Computed values

Q: What does MEAM (force field) give for CoNi5 in P4/mmm (remark: without LO-TO splitting)?
A: The highest optical phonon frequency at Γ is 319 cm^-1.